At the RPBE level, S substituting for Al at the coincidence interface of RuAl(110) with N-terminated TiN(111) (one solute atom per 1.64 nm², matched at 13:21 surface cells, rotated by 11.3°, TiN strained by 1.7% and -1.2%) (remark: the same calculation in r2SCAN missed its lab check; an idealized interface, with no sites tried inside the TiN) shows a change in ideal work of separation per segregant atom, Rice-Wang thermodynamic model, segregant on the RuAl fracture surface (negative if embrittling) of -0.99 eV.
According to PBEsol, interstitial H at the coincidence interface of IrAl(110) with Ta-terminated WC-type TaN(0001) (one solute atom per 1.14 nm², matched at 9:16 surface cells, rotated by 5.9°, TaN strained by -0.4% and -4.2%) (remark: the same calculation in r2SCAN missed its lab check; an idealized interface, with no sites tried inside the TaN; the conductor would break within itself first) has a change in ideal work of separation per segregant atom, Rice-Wang thermodynamic model, segregant on the IrAl fracture surface (negative if embrittling) of -0.74 eV.
According to PBEsol, hcp Ru Σ7 (213̄0)[0001] symmetrical tilt grain boundary with Ni impurity (solute concentration at the boundary of 1 atom/0.61 nm²) (remark: only its sign in r2SCAN was checked against measurements; the host has moments that may be an artifact) has a free-surface minus interface segregation energy per solute atom (Rice-Wang, negative = embrittling), with the solute at its as-cleaved surface site of -0.18 eV.
At the PBEsol level, C at the coincidence-site interface formed by Rh(111) and wurtzite-type AlN(0001̄) with N termination (areal solute density 1/0.75 nm⁻², commensurate 4:3 surface cells, θ = 30°, ε(AlN) = -0.1%, -0.1%) (remark: the same calculation in r2SCAN missed its lab check; an idealized interface, with no sites tried inside the AlN) shows a solute-induced change in the work of separation per solute atom in the Rice-Wang model, solute on the Rh side after fracture (negative = embrittling) of -0.37 eV.
According to RPBE, interfacial B in the Ir(111)/Ta-TaN(0001) coincidence interface (Ta-terminated TaN, WC structure type) (areal solute density 1/1.02 nm⁻², commensurate 16:13 surface cells, θ = 13.9°, ε(TaN) = 2.7%, 2.7%) (remark: the same calculation in r2SCAN missed its lab check; an idealized interface, with no sites tried inside the TaN; the conductor would break within itself first) has a solute-induced change in the work of separation per solute atom in the Rice-Wang model, solute on the Ir side after fracture (negative = embrittling) of -0.23 eV.
According to PBEsol, substitutional Ti on the Cu sublattice at the (211) twin boundary in θ-CuAl₂ (solute concentration at the boundary of 1 atom/0.74 nm²) (remark: not checked against measurements; a lower, rearranged form isn't counted) has a Rice-Wang ΔW_sep per solute, most favorable free-surface site on either side of the fracture (< 0 embrittling) of -0.19 eV.
According to r²SCAN, S at the Σ5 (210)[001] symmetric tilt grain boundary in bcc Mo (one solute atom per 0.89 nm²) (remark: only its sign was checked against measurements) has a Rice-Wang ΔW_sep per solute, most favorable free-surface site on either side of the fracture (< 0 embrittling) of -2.31 eV and a segregation-induced change in ideal work of fracture per unit area, solute at its most stable site on either fracture surface of -0.42 J m⁻².
At the RPBE level, sulfur atom replacing aluminum at the Σ3 [11̄0](111) symmetric tilt grain boundary in RhAl of CsCl type (solute concentration at the boundary of 1 atom/0.61 nm²) (remark: not checked against measurements; the fracture surfaces are metastable) shows a Rice-Wang ΔW_sep per solute, most favorable free-surface site on either side of the fracture (< 0 embrittling) of -2.13 eV.
According to r²SCAN, P at the Σ5 (210)[001] symmetric tilt grain boundary in fcc Cu (one solute atom per 0.86 nm²) (remark: only its sign was checked against measurements) has a Rice-Wang ΔW_sep per solute, most favorable free-surface site on either side of the fracture (< 0 embrittling) of -0.70 eV and a segregation-induced change in ideal work of fracture per unit area, solute at its most stable site on either fracture surface of -0.13 J m⁻².
At the PBEsol level, interstitial C at the NiAl(110)/Ru(0001) coincidence interface (solute coverage 1 atom per 0.93 nm², 8:15 coincidence cell, 30° rotation, Ru strained -0.2% and -2.2%) (remark: the same calculation in r2SCAN missed its lab check; an idealized interface, with no sites tried inside the Ru; the conductor would break within itself first) shows a change in ideal work of separation per segregant atom, Rice-Wang thermodynamic model, segregant on the NiAl fracture surface (negative if embrittling) of 0.45 eV.
According to PBEsol, interstitial H at the RuAl(110)/Ti(0001) coincidence interface (solute coverage 1 atom per 1.26 nm², 10:18 coincidence cell, 5.3° rotation, Ti strained -2.2% and -4.2%) (remark: the same calculation in r2SCAN missed its lab check; an idealized interface, with no sites tried inside the Ti; the conductor would break within itself first) has a solute-induced change in the work of separation per solute atom in the Rice-Wang model, solute on the Ti side after fracture (negative = embrittling) of -0.63 eV.
According to PBEsol, Ti at the Σ3 (111)[1-10] symmetric tilt grain boundary in bcc W (one solute atom per 0.70 nm²) (remark: only its sign in r2SCAN was checked against measurements) has a Rice-Wang ΔW_sep per solute, most favorable free-surface site on either side of the fracture (< 0 embrittling) of -0.64 eV.
At the r²SCAN level, Al substituting for Si at the (211) twin boundary in C11b WSi2 (one solute atom per 0.85 nm²) (remark: not checked against measurements) shows a free-surface minus interface segregation energy per solute atom (Rice-Wang, negative = embrittling), with the solute at its as-cleaved surface site of 0.78 eV, a Δ(2γ_int), solute left at its as-cleaved site of 0.15 J m⁻² and a ΔE_seg,surf vs substitutional site in bulk WSi₂, as-cleaved solute position, negative if bound of 0.14 eV.
At the r²SCAN level, S substituting for Al at the Σ5 (210)[001] symmetric tilt grain boundary in CsCl-type RuAl (one solute atom per 1.19 nm²) (remark: not checked against measurements; the host has moments that may be an artifact) shows a Rice-Wang ΔW_sep per solute, most favorable free-surface site on either side of the fracture (< 0 embrittling) of -0.87 eV, a segregation-induced change in ideal work of fracture per unit area, solute at its most stable site on either fracture surface of -0.12 J m⁻² and a ΔE_seg,surf vs substitutional site in bulk RuAl, most stable site on either fracture surface, negative if bound of -1.90 eV.
At the PBEsol level, Si at the Σ11 (113)[11̄0] symmetric tilt grain boundary of fcc Ir (solute concentration at the boundary of 1 atom/0.86 nm²) (remark: only its sign in r2SCAN was checked against measurements) shows a free-surface minus interface segregation energy per solute atom (Rice-Wang, negative = embrittling), with the solute at its as-cleaved surface site of -0.88 eV.
At the PBEsol level, N impurity at the Σ9 (221)[11̄0] symmetric tilt grain boundary in face-centered cubic Rh (solute concentration at the boundary of 1 atom/0.87 nm²) (remark: only its sign in r2SCAN was checked against measurements) shows a free-surface minus interface segregation energy per solute atom (Rice-Wang, negative = embrittling), with the solute at its as-cleaved surface site of -1.03 eV.